We ran r²SCAN on Cu$_{2}$GaTe$_{4}$Y (P2/m) and found that its E$_{form}$ is -0.6 eV/atom.
We ran PET-OMat-S (machine-learned potential) on Cu$_{2}$NiW (P4/mmm) and found that its E$_{form}$ is 0.4 eV/atom.
When Cu$_{4}$MnSe$_{4}$ (I$\bar{4}$2m) is calculated with N12, the E$_{form}$ is -0.2 eV/atom.
We ran HSE06 on BiKO$_{6}$Ti$_{2}$ (Pmm2) and found that its E$_{form}$ is -2.5 eV/atom.
When Al$_{2}$S$_{4}$Zn (P$\bar{4}$2m) is calculated with r²SCAN, the E$_{form}$ is -1.2 eV/atom.
When CuScSn (P6$_{3}$mc) is calculated with HSE06, the E$_{form}$ is -0.6 eV/atom.
When As$_{4}$CuTa$_{2}$ (P$\bar{4}$m2) is calculated with LAK (remark: doubtful: it includes the strain energy of another functional's geometry), the E$_{form}$ is 0.0 eV/atom.
When AlW$_{2}$ (P$\bar{3}$m1) is calculated with HSE06, the E$_{form}$ is 0.0 eV/atom.
We ran LDA on C$_{4}$HfMo$_{2}$Ta (Cmmm) (remark: doubtful: it includes the strain energy of another functional's geometry) and found that its E$_{form}$ is -0.4 eV/atom.
We ran r2SCAN+D3(BJ)-ATM+SOC on BS$_{3}$Sc (C2/m) and found that its E$_{form}$ is -1.2 eV/atom.
We ran HSE06 on AgPdS$_{4}$V$_{2}$ (P$\bar{3}$m1) (remark: doubtful: it includes the strain energy of another functional's geometry) and found that its E$_{form}$ is -0.8 eV/atom.
When Mg3SSeTe (#8) is calculated with r²SCAN, the E$_{form}$ is -1.4 eV/atom.
We ran r2SCAN+SOC on B$_{2}$GaInSb$_{4}$ (Amm2) and found that its E$_{form}$ is 0.3 eV/atom.
We ran vdW-DF2 on Si$_{3}$Y$_{2}$ (Fdd2) (remark: doubtful: it includes the strain energy of another functional's geometry) and found that its E$_{form}$ is -0.4 eV/atom.
We ran MACE-MPA-0 (machine-learned potential) on MgSnTeO6 (P312) and found that its E$_{form}$ is -1.8 eV/atom.
We ran GGA-PBEsol on KNa$_{2}$S$_{2}$SbSe$_{2}$ (Fmm2) and found that its E$_{form}$ is -0.8 eV/atom.
We ran GGA-PBEsol on WNi4Al3 (I4/mmm) and found that its E$_{form}$ is -0.4 eV/atom.
When Hf$_{3}$Ir$_{2}$TaTi$_{6}$ (R3m) is calculated with MACE-MPA-0 (machine-learned potential), the E$_{form}$ is -0.4 eV/atom.
We ran r²SCAN on In6BP4As3 (R3m) and found that its E$_{form}$ is -0.2 eV/atom.
When Pt5Pd3 (R-3m) is calculated with r2SCAN+D3(BJ), the E$_{form}$ is 0.0 eV/atom.
We ran PET-OMAD-S (machine-learned potential) on CNb$_{2}$Zn (P6$_{3}$/mmc) and found that its E$_{form}$ is -0.4 eV/atom.
When Br$_{2}$Ca$_{4}$STe (P2/m) is calculated with LDA, the E$_{form}$ is -1.8 eV/atom.
We ran r²SCAN on Se$_{4}$Sr (C2/c) and found that its E$_{form}$ is -0.8 eV/atom.
When Cl$_{6}$Cs$_{2}$InK (R$\bar{3}$) is calculated with vdW-DF3-opt1, the E$_{form}$ is -1.9 eV/atom.
When LiTe$_{2}$Y (P3m1) is calculated with AM05 (remark: doubtful: it includes the strain energy of another functional's geometry), the E$_{form}$ is -1.3 eV/atom.
When C$_{2}$InSiV$_{4}$ (P$\bar{6}$m2) is calculated with MACE-MPA-0 (machine-learned potential), the E$_{form}$ is -0.5 eV/atom.
When S$_{3}$SeSi$_{2}$ (P$\bar{3}$m1) is calculated with RPA@r2SCAN, the E$_{form}$ is -0.7 eV/atom.
We ran GGA-PBEsol on Zn2SnTe4 (P-42m) and found that its E$_{form}$ is -0.3 eV/atom.
When Au$_{4}$InSrZn (I$\bar{4}$m2) is calculated with SevenNet-l3i5 (machine-learned potential), the E$_{form}$ is -0.5 eV/atom.
We ran r²SCAN on CrSe$_{8}$V$_{3}$ (P$\bar{3}$m1) (remark: doubtful: it includes the strain energy of another functional's geometry) and found that its E$_{form}$ is -0.8 eV/atom.
We ran TM on Hg$_{4}$Se$_{3}$SnTe$_{2}$ (R3m) (remark: doubtful: it includes the strain energy of another functional's geometry) and found that its E$_{form}$ is -0.2 eV/atom.
We ran HSE06+D3(BJ) on TaMoS3Te (P3m1) and found that its E$_{form}$ is -0.9 eV/atom.